Simulation summary

formula, space group, experimental value, theory, remark, formation energy [eV per atom]
orthorhombic SnGeSi2O8, "Cmmm, orthorhombic", -, RPBE+D3, doubtful: it includes the strain energy of another functional's geometry, -1.97
rhombohedral Rh3Cu3Al2, "R-3m, rhombohedral", -, PBEsol, doubtful: it includes the strain energy of another functional's geometry, -0.25
HfV3N4, Pm-3m, -, WC, -, -1.54
rhombohedral LaAlO3, -, "formation enthalpy -3588 kJ/mol for La2Al2O6, or -3.7185 eV/atom (298 K)", r2SCAN, doubtful: it includes the strain energy of another functional's geometry, -3.68